{"formula": "CsZnNpTe3", "sg": "Cmcm", "case": "237Np Mössbauer spectrum", "xc": "r2SCAN+rVV10", "Np IS vs. NpAl₂ [mm/s]": 24}
{"formula": "C₁₂H₈MnN₆O₅", "sg": "P-1, no. 2", "xc": "r2SCAN+rVV10", "⟨q_Bader⟩(Mn) [e]": 1.61, "⟨q_Bader⟩(C) [e]": 0.72, "⟨q_Bader⟩(O) [e]": -1.28, "⟨q_Bader⟩(N) [e]": -1.00, "⟨q_Bader⟩(H) [e]": 0.27}
{"formula": "KCuMgSe₂", "sg": "P2/c, no. 13", "xc": "r2SCAN+rVV10", "principal component of the electric field gradient at the selenium site [×10²¹ V/m²]": 6.29, "η_Q(Se)": 0.74}
{"formula": "La2Pt3SnSi4", "sg": "P-4m2", "xc": "DFT (r2SCAN)", "density of states at the Fermi level [per eV per atom]": 0.25}
{"formula": "LiBaZr₂F₁₁", "sg": "I4/m, no. 87", "xc": "DFT (r2SCAN)", "modulus of the barium nuclear quadrupole coupling e²Qq/h [MHz]": 17.2, "highest zero-field quadrupole resonance frequency of the Ba nuclei [MHz]": 8.61, "principal component of the electric field gradient at the zirconium site [×10²¹ V/m²]": 7.40, "η_Q(Zr)": 0.22, "modulus of the zirconium nuclear quadrupole coupling e²Qq/h [MHz]": 31.5, "highest zero-field quadrupole resonance frequency of the Zr nuclei [MHz]": 9.37}
{"formula": "Pt2Bi3", "sg": "R-3c", "xc": "r2SCAN+rVV10", "computed band gap including spin-orbit coupling [eV]": 0.00}
{"formula": "Ca2Cu3In", "sg": "Fmmm", "xc": "DFT (r2SCAN)", "σ_abs/V for a small spherical nanoparticle in water at λ = 400–700 nm [μm²/μm³]": 29, "σ_abs/V for a small spherical nanoparticle in water at λ = 700–1350 nm [μm²/μm³]": 6.8}
{"formula": "Sr2AgIn8", "sg": "P4/mmm", "xc": "DFT (r2SCAN)", "⟨q_Bader⟩(Sr) [e]": 1.25, "⟨q_Bader⟩(Ag) [e]": -0.57, "⟨q_Bader⟩(In) [e]": -0.24}
{"formula": "PtTeICl", "sg": "P2₁/m, no. 11", "xc": "r2SCAN+rVV10", "electron band mass [mₑ]": 0.40}
{"formula": "FeTaO₄", "sg": "Pbcn, no. 60", "xc": "r2SCAN+U", "ΔH_f [eV atom⁻¹]": -2.6}
{"formula": "CaAg8In4", "sg": "I4/mmm", "xc": "DFT (r2SCAN)", "interband part of Im ε(ω) at a photon energy of 0.5 eV": 113, "interband part of Im ε(ω) at a photon energy of 0.75 eV": 48, "interband part of Im ε(ω) at a photon energy of 1 eV": 43, "interband part of Im ε(ω) at a photon energy of 1.25 eV": 32, "interband part of Im ε(ω) at a photon energy of 1.5 eV": 25, "interband part of Im ε(ω) at a photon energy of 2 eV": 13}
{"formula": "Nb₆GaSn", "sg": "Amm2, no. 38", "xc": "DFT (r2SCAN)", "mean Bader basin volume V_Bader of Nb [Å^3]": 17.2, "mean Bader basin volume V_Bader of Ga [Å^3]": 18.4, "mean Bader basin volume V_Bader of Sn [Å^3]": 22.3}
{"formula": "Ag₃Au₆Ge", "sg": "P2₁/m, no. 11", "xc": "DFT (r2SCAN)", "Ag 4d projected DOS at the Fermi level (states/eV per Ag atom)": 0.051, "Au 5d projected DOS at the Fermi level (states/eV per Au atom)": 0.088, "Ge 4s projected DOS at the Fermi level (states/eV per Ge atom)": 0.10, "Ge 4p projected DOS at the Fermi level (states/eV per Ge atom)": 0.51}
{"formula": "KBa2Nb3O10", "sg": "P4/mmm", "xc": "DFT (r2SCAN)", "distance between the nearest niobium and oxygen atoms [angstrom]": 1.75, "distance between the nearest barium and oxygen atoms [angstrom]": 2.77, "distance between the nearest potassium and oxygen atoms [angstrom]": 3.14}
{"formula": "Rb2CeYS4", "sg": "P2/m", "xc": "r2SCAN+rVV10", "magnetisation μ_0M [T]": 0.051}
{"formula": "ScZn₄Al", "sg": "C2/m, no. 12", "xc": "DFT (r2SCAN)", "interband part of Im ε(ω) at a photon energy of 0.5 eV": 37, "interband part of Im ε(ω) at a photon energy of 0.75 eV": 30, "interband part of Im ε(ω) at a photon energy of 1 eV": 27, "interband part of Im ε(ω) at a photon energy of 1.25 eV": 32, "interband part of Im ε(ω) at a photon energy of 1.5 eV": 30, "interband part of Im ε(ω) at a photon energy of 2 eV": 25}
{"formula": "Hf₄Rh₁₂P", "sg": "Im-3m, no. 229", "xc": "DFT (r2SCAN)", "density of states at the Fermi level [per eV per atom]": 0.74}
{"formula": "Zr₈Bi₂S", "sg": "C2/m, no. 12", "xc": "DFT (r2SCAN)", "average interband contribution to Im(ε) in the 800–2500 nm range": 34}
{"formula": "LaFeCoSi₂", "sg": "I-4m2, no. 119", "xc": "DFT (r2SCAN)", "C11 [GPa]": 201, "C12 [GPa]": 26.1, "C13 [GPa]": 61.1, "C33 [GPa]": 129, "C44 [GPa]": 97.9, "C66 [GPa]": 87.0}
{"formula": "Ba₂TaN₃", "sg": "Cmce, no. 64", "xc": "DFT (r2SCAN)", "computed smallest valence-to-conduction band separation at the same k-point [eV]": 2.33, "computed band gap including spin-orbit coupling [eV]": 2.29}
{"formula": "LaFeNi₂", "sg": "P6₃/mmc, no. 194", "xc": "DFT (r2SCAN)", "reflectance (λ = 450 nm) [%]": 53, "reflectance (λ = 550 nm) [%]": 58, "reflectance (λ = 633 nm) [%]": 53, "reflectance (λ = 650 nm) [%]": 52}
{"formula": "spinel Gd₂MgSe₄", "xc": "r2SCAN+rVV10", "n(Gd 5d) per atom summed over filled states": 1.8, "n(Gd 4f) per atom summed over filled states": 7.1, "centroid of the occupied Gd 4f PDOS (E_VBM = 0) [eV]": -4.28, "n(Se 4p) per atom summed over filled states": 4.9, "centroid of the occupied Se 4p PDOS (E_VBM = 0) [eV]": -1.66}
{"formula": "Na₂InNpCl₆", "sg": "R3, no. 146", "xc": "r2SCAN+U", "volume [Å³/atom]": 29}
{"formula": "KLiPbF₆", "sg": "P-31c, no. 163", "xc": "r2SCAN shifted to the HSE06 gap", "direct absorption edge (α = 1 μm⁻¹) [eV]": 5.81, "computed blueshift of the absorption onset from the bandgap [eV]": 0.09, "direct absorption edge (α = 10 μm⁻¹) [eV]": 6.13, "α_dir(589 nm) [per μm]": 0.00, "photovoltaic efficiency limit of a 0.5 μm film from direct optical transitions [%]": 0.0}